* molybdenum tetrabromide (C2/m): r²SCAN+SOC calculated band gap 0.00 eV
* TiRuRhZn, (110) film, about 9 Å thick: HISS+SOC calculated band gap 0.00 eV
* Mg₆CrWN₈ (Cm): HSE06 calculated band gap 2.73 eV
* TaMn₄Al₃ (P4/mmm), (110) surface, 4.2 Å thick film: PBEsol calculated band gap 0.00 eV
* Rb₂PdH₂ (I4/mmm), (110) surface, 9.0 Å thick film: HSE06 calculated band gap 1.94 eV
* ordered Ba₀.₅Sr₀.₅Ge (Pmc2₁): r2SCAN calculated band gap 0.00 eV
* Ti₂TaGe₂ (P4/mbm), (100) surface, 10.2 Å thick film: HSE03+SOC calculated band gap 0.00 eV
* In₂Sn (C2/m): LDA calculated band gap 0.00 eV
* ZnMoO4 (P2/c), (110) surface, 10.8 Å film: TASK calculated band gap 3.17 eV [observed: bulk ZnMoO4 (wolframite, P2/c): band gap 3.22 eV]
* AgP₃O₈ (C2/m), (110) surface, 12.3 Å thick film: HISS calculated band gap 5.27 eV
* cadmium fluoride (P4₂/mnm): HSEsol+SOC calculated band gap 4.82 eV [observed: CdF2 (cubic fluorite, Fm-3m): band gap 8.0 eV]
* PdAuSb₂, (10-10) surface slab, thickness ≈ 15 Å, As substituted for the outermost Sb: HSE06 calculated band gap 0.00 eV
* Co₅Ni (P-62m), (10-10) surface, 14.8 Å thick film: HSE06 calculated band gap 0.00 eV
* MgPt₂Al (P4/mmm), (110) surface, 8.2 Å thick film: HSE06 calculated band gap 0.00 eV
* CsAuC₂ (P4/mmm), (110) surface, 6.7 Å thick film: r²SCAN+rVV10+SOC calculated band gap 1.86 eV
* dicalcium silicate (C2/c): HSE06 calculated band gap 6.21 eV